Calculated properties

* Mg2InAl (No. 47): r2SCAN resistivity times mean free path along worst axis 8.84 ×10⁻¹⁶ Ω m²
* Mg4ZnGa (No. 166): r2SCAN resistivity times mean free path along worst axis 13.8 ×10⁻¹⁶ Ω m²